HSE06 hybrid DFT gives the neutral tellurium vacancy (site 2 of 2) in ordered ZnSe0.25Te0.75 in Pmm2 (32-atom cell, from the pure elements) a formation enthalpy of 3.28 eV.
HSE06 hybrid DFT gives Ca2SnTe3 in P-3m1 a ΔHf of -1.29 eV/atom.
r2SCAN+rVV10 predicts that WMo3SSe7 in Pm has a unit-cell parameter a of 5.692 Å, a b lattice parameter of 3.288 Å and a c-axis lattice parameter of 13.05 Å.
DFT (PBEsol) predicts that AgAu3In8 in P422 has a volumetric mass density of 10.33 g/cc, an average distance from each atom to its closest neighbor of 2.900 Å, a mean Ag–neighbor distance (10 nearest neighbors) of 2.917 Å and a mean Au–neighbor distance (10 nearest neighbors) of 2.912 Å.
DFT (PBEsol) predicts that MoSi3C4 in Cm has a DOS near EF (about ±0.2 eV) of 0.354 states/eV per atom, a G_Hill of 115.1 GPa, a Young's modulus E in the Hill approximation of 293.2 GPa, a Voigt-Reuss-Hill Poisson ratio ν_VRH of 0.274, an aggregate compressional wave velocity VP of 9.257 km s⁻¹ and a shear sound speed (polycrystalline) of 5.168 km s⁻¹.
optB88-vdW gives a neutral gold-on-strontium antisite defect in SrAuF4 in I4/mcm (24-atom cell) a DOS near EF (about ±0.4 eV) of 0.440 states/eV per atom.
r2SCAN+D3(BJ) gives a neutral Ti vacancy in Zr2TiGe2 in P4/mbm (30-atom cell) a DOS near EF (about ±0.4 eV) of 0.715 states/eV per atom.
r2SCAN meta-GGA predicts that LaNiSnSi(001) surface in Cmcm (4.3 Å film) has a γ_surf of 1.18 J/m^2.
HSE06 hybrid DFT predicts that ThIrBi(110) surface in F-43m (4.8 Å film) has an EA of 2.86 eV.
HSEsol gives Pb6Se5 in C2/m a DOS near EF (about ±0.4 eV) of 0.145 states/eV per atom.
DFT-LDA gives TaNbC in P3m1 a DOS near EF (about ±0.4 eV) of 0.410 states/eV per atom.
DFT-LDA predicts that ordered In0.5Al0.5P0.5Sb0.5(010) surface in Cc (17.0 Å film) has an EA of 4.24 eV.
PET-OMat-S (machine-learned potential) gives a neutral Cl vacancy in RbCaCl3 in R3c (30-atom cell, from the pure elements) a formation enthalpy of 4.31 eV.
GW (G0W0 from r2SCAN) gives the (001) surface of Hf2TiO6 in P42/mnm (4.7 Å film) a computed electronic band gap of 3.88 eV.
r2SCAN+rVV10 predicts that an ultrathin sheet of WO2Cl2 in Cc (2 layers) (remark: doubtful) has a hole effective mass (harmonic mean over directions) of 2.165 m₀.
HISS predicts that Li substituting for Cu in Cu2In2Sb in C2/m (1 in 12) has a DOS near EF (about ±0.4 eV) of 0.273 states/eV per atom.
SCAN+rVV10 gives indium at the lead position in AgPb2ClBr4 in C2/m (1 in 6) (remark: doubtful: it includes the strain energy of another functional's geometry) a substitution energy of 1.01 eV.
DFT (PBEsol) gives a neutral Al-on-Ag antisite in Au4AgZn2Al in R-3m (32-atom cell, from the pure elements) a formation enthalpy of -0.59 eV.
DFT (PBEsol) predicts that RaMg2S3 in Immm has a ΔHf of -1.65 eV/atom.
DFT (PBEsol) predicts that the neutral nickel vacancy (next to 10 Ni and 2 Sn) in Ni5Sn in R32 (24-atom cell, Ni-rich) has a formation enthalpy of 1.27 eV.
r2SCAN+SOC predicts that nickel at the platinum position (site 3 of 3) in Pt5Au in P4/mmm (20% Ni) has a DOS near EF (about ±0.4 eV) of 0.993 states/eV per atom, a maximum spin magnetic moment on a single atom of 0.995 Bohr magnetons and a maximum absolute local orbital moment of 0.072 Bohr magnetons.
DFT (PBEsol) predicts that Na2RaSnSe4 in I-42m has a V/N of 30.1 Å³ per atom.
DFT (PBEsol) predicts that the neutral ytterbium vacancy in YbBi2O4Cl in P4/mmm (32-atom cell, from the pure elements) has a formation enthalpy of 11.68 eV.
DFT-LDA gives WRuO4(100) surface in Cmmm (10.2 Å film) a DOS near EF (about ±0.2 eV) of 0.661 states/eV per atom.
r2SCAN meta-GGA gives a neutral Au vacancy in Ni2AuCu in I-4m2 (32-atom cell, from the pure elements) a formation enthalpy of 1.64 eV.
rVV10 predicts that a sheet of In3GaSe4 in Cm (1 layer) (remark: doubtful) has an ionization energy of 5.99 eV.
r2SCAN meta-GGA predicts that Ce2Ni2Al3Si5 in Cm (remark: doubtful: the average over energy may be far from the value at the Fermi level itself, and can even change the other way) has a DOS near EF (about ±0.4 eV) of 0.813 states/eV per atom.
LC-ωPBE predicts that Ba substituting for Ca in CaV2O5 in P21/m (1 in 4) has a computed energy of the lowest unoccupied state relative to the highest occupied state of 9.263 eV, a net spin magnetization integrated over the cell of 0.000 Bohr magnetons and a maximum spin magnetic moment on a single atom of 0.762 Bohr magnetons.
r2SCAN meta-GGA predicts that CaPtP(110) surface in Pmc2_1 (3.8 Å film) has an EA of 1.97 eV.
DFT (PBEsol) gives aluminum at the tin position (site 3 of 6) in Sn6Ge3Si5 in Cm (1 in 18) a substitution energy of -0.01 eV.
DFT-LDA predicts that the (110) surface of ScNi5Al4 in P4/mmm (8.2 Å film) has a DOS near EF (about ±0.2 eV) of 0.565 states/eV per atom.
r2SCAN+SOC predicts that niobium at the tantalum position in Ti3TaIn2 in P4/mmm (1 in 4) (remark: doubtful: it includes the strain energy of another functional's geometry) has a substitution energy of -0.09 eV.